Computed values

Q: What does r2SCAN meta-GGA give for an In atom (neighbours O at 2.06, 2.11, 2.16, 2.25 and 2.32 Å; H at 1.89 Å; nearest metal In at 3.26 Å; 1.89 Å from the defect) at interstitial H (charge -1; as H on metal; nearest metals In at 1.9 Å, In at 2.0 Å, Ga at 3.0 Å, In at 3.1 Å and In at 3.4 Å) in amorphous In-Ga oxide (In:Ga = 3:1) (remark: not checked against measurements; a learned potential made the glass; usually not the lowest form at this charge; includes a lasting rearrangement of the glass; without the cell's charged background, about 0.2 eV higher per unit of positive charge; with the core hole its sign may differ)?
A: The initial-state In 1s binding-energy shift (relative to its element's mean in the defect-free film) is -0.37 eV and the initial-state In 1s binding-energy shift (relative to the same atom without the defect) is -0.29 eV.

Task: estimate the r2SCAN meta-GGA result for an In atom (bonded to 5 O; 3.79 Å from the defect) at interstitial H (charge -1; as H on metal; nearest metals In at 1.9 Å, In at 2.0 Å, In at 2.8 Å, In at 2.8 Å and In at 3.3 Å) in In2O3 with an amorphous structure (remark: not checked against measurements; a learned potential made the glass; usually not the lowest form at this charge; without the cell's charged background, about 0.2 eV higher per unit of positive charge; with the core hole its sign may differ).
Answer: initial-state In 1s binding-energy shift (relative to its element's mean in the defect-free film) 0.17 eV and initial-state In 1s binding-energy shift (relative to the same atom without the defect) 0.00 eV